PrVOSe2 (C2/m, no. 12) (-1.5% biaxial strain in the (001) plane, other dimensions held) was studied in PET-OMat-S (machine-learned potential), where its strain-induced change in total energy equals 6.061 meV/atom and its average in-plane stress (σxx + σyy)/2 (tensile > 0) equals -3.426 GPa.